We ran r2SCAN+rVV10 on SrMg2Bi2 in P-3m1 and found that its magnetization M is 0.00 μB/atom.